Simulation summary

When CsPaTe3 [Pm-3m] is calculated with r2SCAN+rVV10, the heat of formation is -1.14 eV atom⁻¹.
We ran r2SCANh on AgB3S5 [P1] and found that its heat of formation is -0.33 eV atom⁻¹.
When ScZrCu2 [P4/mmm] is calculated with r2SCAN, the heat of formation is -0.18 eV atom⁻¹.
We ran PBE on BaCeTi2O6 [P4/mmm] and found that its heat of formation is -3.13 eV atom⁻¹.
We ran r2SCAN+rVV10 on ThMg4As4 [P-3m1] and found that its heat of formation is -0.84 eV atom⁻¹.
We ran r2SCAN on Cu3Mn3Ta2O12 [Cm] and found that its heat of formation is -1.96 eV atom⁻¹.
We ran r2SCAN+rVV10 on Cu2O3 [R-3c] and found that its heat of formation is -0.61 eV atom⁻¹.
We ran PBE on V6Pd [Cmmm] and found that its heat of formation is 0.06 eV atom⁻¹.
When Ce3NbP5 [P63/mcm] is calculated with PBE, the heat of formation is -1.23 eV atom⁻¹.
When K2Ba2OTe2 [I4/mmm] is calculated with HSE06, the heat of formation is -1.77 eV atom⁻¹.
When NaZr4S8 [F-43m] is calculated with PBE, the heat of formation is -1.54 eV atom⁻¹.
We ran r2SCAN on Mn3Os [Immm] and found that its heat of formation is -0.08 eV atom⁻¹.
We ran PBE0 on Ba3Mg2(CO3)4(C2O4) [C2] and found that its heat of formation is -2.14 eV atom⁻¹.
When NiH2F4 [Fdd2] is calculated with HSE06, the heat of formation is -1.98 eV atom⁻¹.
When Li2MgHfO4 [I-4m2] is calculated with PBE, the heat of formation is -2.73 eV atom⁻¹.
We ran r2SCAN on BaSn2S4 [Ama2] and found that its heat of formation is -1.07 eV atom⁻¹.
When PbMg(TeO3)2 [P-3m1] is calculated with r2SCAN, the heat of formation is -1.47 eV atom⁻¹.
We ran PBE on La2Os2Ir3B4 [Fmmm] and found that its heat of formation is -0.58 eV atom⁻¹.
When Ru3Be5Si [Amm2] (non-spin-polarized) is calculated with r2SCAN, the heat of formation is -0.13 eV atom⁻¹.
We ran r2SCAN on H2SO4 [C2/c] and found that its heat of formation is -1.19 eV atom⁻¹. When H2SO4 (phase not stated) is measured, the formation enthalpy is -193.1 kcal/mol (from rhombic sulfur and gaseous elements).
We ran PBE on Gd3H2O2Cl2 [P-3m1] and found that its heat of formation is -2.23 eV atom⁻¹.
When Rb9V2P4F5 [Cmme] is calculated with r2SCAN, the heat of formation is -1.71 eV atom⁻¹.
When MnB2O4 [Ama2] is calculated with r2SCAN+U, the heat of formation is -2.46 eV atom⁻¹.
When Li2CO3 [Cm] is calculated with HSE06, the heat of formation is -1.95 eV atom⁻¹. Measurements on Li2CO3 (C2/c) find a formation enthalpy of -1215.9 kJ/mol (298 K).
We ran r2SCANh on olivine-type Ca2SnS4 and found that its heat of formation is -1.64 eV atom⁻¹.
We ran r2SCAN+U on KMnCl3 [Imma] and found that its heat of formation is -1.85 eV atom⁻¹. Measurements on KMnCl3 (phase not stated) find a formation enthalpy of -223.4 kcal/mol (298 K, solution calorimetry).
We ran r2SCAN+U on Sr4Fe4O11 [I4/mmm] and found that its heat of formation is -2.32 eV atom⁻¹.
We ran r2SCAN+U on Mn2OF2 [Cc] and found that its heat of formation is -2.51 eV atom⁻¹.
When zircon-type ScAsO4 [I41/amd] is calculated with r2SCAN, the heat of formation is -2.46 eV atom⁻¹.
When K2NiCl6 [Fm-3m] is calculated with PBE, the heat of formation is -1.19 eV atom⁻¹.
When ZrTa2B7 [C2/m] is calculated with r2SCAN, the heat of formation is -0.77 eV atom⁻¹.
We ran PBE on ordered Zr0.5Ti0.5O2 [I41/amd] and found that its heat of formation is -3.16 eV atom⁻¹. Experiment gives ZrTiO4 (Pbcn) a formation enthalpy of -2024.1 kJ/mol, or -3.4964 eV/atom (298 K).